First-principles data

With rev-vdW-DF2, we obtain for the acetylacetonate species CoO(acac) adsorbed on the (0001) face of cobalt (acac: acetylacetonate) a shortest adsorbate-surface Co-Co bond length of 2.29 Å, a shortest interfacial O–Co bond, adsorbate O to surface Co of 1.90 Å, a longest carbon-carbon bond length in the adsorbate of 1.51 Å, a maximum Co–O bond distance in the adsorbate of 1.93 Å and a maximum C–O bond distance in the adsorbate of 1.31 Å. Calculations on the etch step (*O)Si(OH)3 + H2O(g) → *OH + Si(OH)4(g) (H2O breaking the last Si-O back bond, with a neighbouring group of the surface as the proton's relay; once the site has reacted with 2 H2O) on amorphous SiO2 with 4.1 OH per nm² (at the Si that starts bonded to O at 1.62, O at 1.63, O at 1.63 and O at 1.63 Å, whose 1.63 Å bond breaks, 1.45 nm² cell) with r2SCAN+rVV10 (remark: one patch of a glass that a learned potential made; one site of one small amorphous model; the surface is metastable, as it has a lower form) yield a vibrational zero-point correction to ΔE‡ with respect to the pre-reaction adsorption complex of -0.08 eV, a ZPE(TS) − ZPE(separated reactants) of 0.03 eV, a ZPE correction to the reactant adsorption energy of 0.11 eV and a ΔZPE of reaction (isolated reactants to isolated products) of 0.00 eV. With PBEsol ΔSCF on r2SCAN+rVV10 geometries, we obtain for a C atom (in C2H7NSi; bonded to 3 H and N; one of 2 alike) of reacted SiH3(NMe2) (split into C2H7NSi (on Al and Ru) and 2 × H (on Ru)) on bare RuAl(110) (coverage 1.00 per nm²) (remark: its lab check passed, but had no case like this; other products may be lower) an E_B(C 1s) (E_F = 0, calibrated to one experimental line) of 285.23 eV. Calculations on Cu in place of one Ta atom 0.9 Å below the N-terminated ε-TaN(10-11) surface with BEEF-vdW on rescaled rev-vdW-DF2 geometries (remark: the same calculation in rev-vdW-DF2 missed its lab check on pure metals) yield a substitutional formation energy E_form (Cu supplied by solid copper, Ta removed to solid tantalum) of 2.12 eV and a segregation energy E_seg with respect to the same type of site at a depth of 3.3 Å (negative if this site is favoured) of -1.49 eV. With CCSD(T)//PBE0-D3(BJ), we obtain for the gas-phase reaction Co(CH2CHCH2)(CO)3 → Co(CO)3 + CH2CHCH2 (remark: not checked against measurements; a large T1 diagnostic; the program warned about an electronic state) a ΔH_298K of reaction of 279.3 kJ/mol. With r2SCAN+rVV10, we obtain for the etch step *TiCl2 + *O + HF(g) + HF(g) → *TiCl2-F + *O-H + HF(g) (HF splitting its H-F bond over TiCl2 and O, with a second HF as the proton's relay) on rutile TiO2(110) slab chlorinated to 2.6 terminal Cl and 2.6 bridging Cl per square nanometer (site with four Ti–O bonds (1.83, 1.84, 1.96, 2.01 Å) and two Ti–Cl bonds (2.47, 2.50 Å) on one Ti in the starting structure, 1.15 nm² per cell) (remark: includes the strain of a crowded layer; sensitive to the slab's thickness) a ΔZPE for co-adsorbing both reactant molecules prior to reaction of 0.11 eV. With r2SCAN+rVV10, we obtain for a Cl atom (in Cl2HSi; bonded to Si, and to Ti of the surface; one of 2 alike) of reacted SiHCl3 (split into Cl2HSi (on Si and Ti) and Cl (on Ti)) on clean (001)-oriented C54 TiSi2 surface (at a coverage of 0.64/nm²) (remark: the thin slab distorts; the surface is metastable, as it has a lower form; other products may be lower) a bond distance R(Cl–Si) of 2.16 Å, a Cl–Ti(surf) bond length of 2.64 Å and a height h above the top non-H atom of the adsorbate-free slab of 2.6 Å. Calculations on the etch step (*Si)SiF3 + HF(g) + H2O(g) → *SiH + H2O(g) + SiF4(g) (HF breaking the last Si-Si back bond, with H2O as the proton's relay; once the site has reacted with 2 HF) on 2×1-reconstructed Si0.5Ge0.5(100) surface, one H per dimer atom (initial bond lengths of one Si at the site: Si–F 1.58, 1.59 and 1.59 Å, Si–Si 2.33 Å, 1.22 nm² surface cell) with transition-state theory on RPBE//r2SCAN+rVV10 (remark: r2SCAN+rVV10 missed its lab check on barriers; one random arrangement of the alloy) yield a log10 of the kinetic constant in s⁻¹ for the adsorbed molecule passing over the barrier at 25 °C of -15.9. With transition-state theory on ωB97M(2)//PBE0-D3(BJ), we obtain for the gas-phase reaction AlH2(NH2) → AlH + NH3 (remark: not checked against measurements; the program warned about an electronic state) a log10(k∞/s⁻¹) at 200 °C of -20.3, a log10(k∞/s⁻¹) at 300 °C of -14.4 and a log10(k∞/s⁻¹) at 400 °C of -10.2. Calculations on atomic O adsorbed on amorphous HfO2 with 6.7 OH per nm² (coverage 0.84 per nm²) with RPA+rSE@PBEsol//r2SCAN+rVV10 (remark: not checked against measurements; one small patch, and a learned potential made the glass; a bond of the surface opens) yield an adsorption energy, negative when adsorption is favourable of -2.49 eV. With r2SCAN+rVV10, we obtain for charge-compensated La/Gd co-doped polar orthorhombic HfO2 (Pca2_1) with La on 6.25% and Gd on 6.25% of cation sites and vacancies on 3.12% of O sites (zero stress, one Hf28La2Gd2O62 SQS supercell, coherent switching, oxygen moving across the cation planes, Pbcm pathway) (remark: this method missed its lab check; real films switch at far lower fields) a forward intrinsic coercive field (maximum-slope estimate from the switching path) of 27.4 MV/cm and an intrinsic switching field from the maximum slope of the energy path, backward of 16.7 MV/cm. With PBEsol, we obtain for w-AlN:Lu with Lu at 33.3% of cation sites ((0001) film, equibiaxial strain -3%, one SQS realization, cell contents Al32Lu16N48) (remark: not checked against measurements) a static dielectric constant perpendicular to c at fixed strain of 9.68 and a static relative permittivity ε_r along c at constant strain of 11.43.